{"compound": "Li₅Ta₅W₃O₂₄", "space_group": "R3", "method": "DFT-HSE06", "calculated smallest direct band-gap energy E_g,dir [eV]": 4.54, "calculated band gap including spin-orbit coupling [eV]": 4.37}
{"compound": "orthorhombic lead antimonate", "space_group": "Ima2", "method": "DFT-r2SCAN", "calculated smallest direct band-gap energy E_g,dir [eV]": 2.55}
{"compound": "gallium(III) telluride", "space_group": "Cc", "method": "DFT-HSE06", "calculated smallest direct band-gap energy E_g,dir [eV]": 1.45, "calculated band gap including spin-orbit coupling [eV]": 1.23, "expt.": "Ga2Te3 (defect zincblende, F-43m): band gap 1.35 eV"}
{"compound": "Au₂(SO₄)₃", "space_group": "I4₁/a", "method": "r2SCAN+rVV10", "calculated smallest direct band-gap energy E_g,dir [eV]": 1.74}
{"compound": "LiBaSb", "space_group": "P63/mmc", "method": "DFT-HSE06", "calculated smallest direct band-gap energy E_g,dir [eV]": 1.45}
{"compound": "Rb2LiVO4", "space_group": "Pc", "method": "r2SCAN+rVV10", "calculated smallest direct band-gap energy E_g,dir [eV]": 4.34}
{"compound": "KAuI₃", "space_group": "C2/m", "method": "DFT-HSE06", "calculated smallest direct band-gap energy E_g,dir [eV]": 1.04}
{"compound": "IrSnAs", "space_group": "Pmn2₁", "method": "DFT-HSE06", "calculated smallest direct band-gap energy E_g,dir [eV]": 0.63}
{"compound": "HgW₂AsS₃", "space_group": "P6̄m2", "method": "DFT-HSE06", "calculated smallest direct band-gap energy E_g,dir [eV]": 1.12, "D_calc [g/cc]": 6.25, "energy relative to competing phases [meV/atom]": 38}
{"compound": "zinc indium selenide", "space_group": "I4̄", "method": "DFT-HSE06", "calculated smallest direct band-gap energy E_g,dir [eV]": 1.82, "expt.": "smallest direct gap 1.82 eV (thiogallate, 300 K, optical)"}
{"compound": "potassium tritelluride", "space_group": "Pnma", "method": "DFT-HSE06", "calculated smallest direct band-gap energy E_g,dir [eV]": 1.52}
{"compound": "Bi₄GaB₁₁S₂₄", "space_group": "P1", "method": "r2SCAN+rVV10", "calculated smallest direct band-gap energy E_g,dir [eV]": 2.55}
{"compound": "AuRhS₂", "space_group": "C2/m", "method": "DFT-r2SCAN", "calculated smallest direct band-gap energy E_g,dir [eV]": 0.54}
{"compound": "NaCaSb", "space_group": "Pnma", "method": "DFT-HSE06", "calculated smallest direct band-gap energy E_g,dir [eV]": 1.84}
{"compound": "potassium aluminum tungstate", "space_group": "P3̄m1", "method": "DFT-HSE06", "calculated smallest direct band-gap energy E_g,dir [eV]": 6.30}
{"compound": "cubic perovskite sodium tantalate", "method": "DFT-HSE06", "calculated smallest direct band-gap energy E_g,dir [eV]": 4.55, "expt.": "NaTaO3 (perovskite, Pnma): band gap 4.0 eV (powder, solid-state synthesis at 850 °C)"}